Crystal  Symmetry  Case  Functional  Remark  Result
Ru<sub>2</sub>Mo<sub>3</sub>Nb<sub>4</sub>  P-3m1  -  r²SCAN+rVV10  -  cell volume per atom 16.0 Å^3/atom
U2N3  P-3m1  -  DFT-r2SCAN  doubtful  frequency of the lowest Γ-point optical mode (negative values denote imaginary frequencies) 99.23 cm⁻¹
Cr3FeCo4  I4/mmm  +3% biaxial strain in the (001) plane  PET-OMat-S (machine-learned potential)  -  cell volume per atom 11.3 Å^3/atom
monoclinic Na<sub>2</sub>CoF<sub>2</sub>Cl<sub>2</sub>  C2/m  spin-parallel state  DFT-PBEsol  -  cell volume per atom 16.7 Å^3/atom
GaAlSn<sub>6</sub>N<sub>2</sub>  Amm2  -  DFT-PBEsol  -  formation enthalpy 0.25 eV/atom
Y<sub>2</sub>C<sub>3</sub>N<sub>6</sub>  C2/m  -  DFT-r2SCAN  -  minimum distance from C to its nearest neighbors 1.210 angstrom; longest C–neighbour distance in the first coordination sphere 1.242 angstrom
AlGaBP<sub>3</sub>  Cm  -  SCAN  -  formation enthalpy -0.41 eV/atom
PtNp  Cmcm  biaxially strained by +2% in the (001) plane  DFT-r2SCAN  -  cell volume per atom 23.6 Å^3/atom